We ran DFT-PBEsol on a thin film exposing the (101̄0) face of Al₃IrNb₂ (ca. 9 Å thick, in the ordered crystal's own setting, outermost Al sites occupied by Cu) and found that its mean nearest-neighbor separation is 2.588 angstrom, its thickness excluding van der Waals radii is 7.605 angstrom and its substituent–host nearest-neighbor distance in the film is 2.477 angstrom.